Within HSE06, a vacant O site with 2 N occupying 2 adjacent O sites, near the amorphous Al2O3/amorphous InGaZnO4 interface (2.0 Å from interface 1 on the amorphous Al2O3 side) (remark: one site in one model; this method missed its lab check) is found to have an isotropic hyperfine coupling constant A_iso of the 14N nucleus with the most spin density, charge state +4 of 32.6 MHz. Within HSE06, O vacancy with added N near the amorphous HfO2/amorphous InGaZn4O7 interface (0.2 Å from interface 1 on the amorphous HfO2 side) (remark: one site in one model; this method missed its lab check) is found to have an isotropic hyperfine coupling constant A_iso of the 14N nucleus with the most spin density, charge state +3 of 25.3 MHz. Within HSE06, an N dangling bond (backed by three Ga) with S in place of the N near the interface of Al2SiO5 on GaN(0001) (1.2 Å into the GaN from interface 2, the N face, (000-1), of GaN against Al2SiO5) (remark: one site in one model; this method missed its lab check) is found to have an isotropic hyperfine coupling constant A_iso of the 14N nucleus with the most spin density, charge state +1 of 35.7 MHz. Within HSE06, V_O–N complex near the a-SiO2/a-InGaZnO4 interface, model 2 (6.6 Å from interface 1 on the amorphous InGaZnO4 side) (remark: one site in one model; this method missed its lab check) is found to have an isotropic hyperfine coupling constant A_iso of the 14N nucleus with the most spin density, charge state +4 of 45.3 MHz. Within HSE06, a Ga vacancy near the interface of Al2O3 on GaN(0001) (interface 2: N-polar GaN(000-1) against Al2O3, site 1.6 Å into GaN with 4 N neighbours) (remark: one site in one model; this method missed its lab check) is found to have an isotropic hyperfine coupling constant A_iso of the 14N nucleus with the most spin density, charge state -2 of 33.9 MHz. Within HSE06, an N dangling bond bonded to two Al and one Ga, close to the interface of Si3N4 on polar Al0.25Ga0.75N faces (at a depth of 1.0 Å in Al0.25Ga0.75N, measured from interface 2 between its N face (000-1) and Si3N4) (remark: one site in one model; this method missed its lab check) is found to have an isotropic hyperfine coupling constant A_iso of the 14N nucleus with the most spin density, charge state 0 of 29.0 MHz. O vacancy with added N near the amorphous Al2O3/amorphous InGaZn4O7 interface (2.2 Å from interface 1 on the amorphous InGaZn4O7 side) was studied in HSE06 (remark: one site in one model; this method missed its lab check), where its isotropic hyperfine coupling constant A_iso of the 14N nucleus with the most spin density, charge state 0 equals 25.9 MHz. an interstitial H atom near the interface of a Si3N4 layer on Si(001) (0.2 Å into the Si from interface 2, bonded to 1 N at charge +1, bonded to 1 Si at charge -1) was studied in HSE06 (remark: one site in one model; this method missed its lab check), where its isotropic hyperfine coupling constant A_iso of the 14N nucleus with the most spin density, charge state 0 equals 21.5 MHz.